Calculated properties

Crystal & Space group & Theory & Calculated E$_{gap}$ [eV] \\
\hline
In7 Pt1 Se20 & P1 & r2SCAN+rVV10 & 0.64 \\
Be1 Sb2 Sn1 & I-42d & HSEsol & 0.51 \\